DFT results

compound	case	theory	remark	pK_a at 25 °C
the aqueous equilibrium [Mg(C4H4O6)(H2O)5] ⇌ [Mg(C4H3O6)(H2O)4]⁻ + H2O + H⁺	ligand, in any protonation state: L-tartrate	LC-ωPBE-D3(BJ)/SMD//B3LYP-D4 with no outer waters and a literature proton hydration energy	the same calculation in ωB97M-V/SMD missed its lab check; the method's mean absolute error on like measurements is 4.1 log units	16.0